DFT results

Calculations on β-lithium aluminide (biaxial ε∥ = +1.5%, (110) plane) with r2SCAN+D3(BJ)-ATM yield a calculated Eg of 0.00 eV. As measured, unstrained LiAl (NaTl type, Fd-3m) has a band gap of 0 eV (metallic, no gap).

With SCAN+rVV10, we obtain for Lu4SiGe3O14 (space group R-3m) a calculated Eg of 4.18 eV.

With DFT-HSE06, we obtain for B3AlP3As (space group Amm2) (at 4.5 GPa) a calculated Eg of 0.35 eV.

With DFT-HSE06, we obtain for InLaSeS (space group Pm) a calculated Eg of 0.61 eV.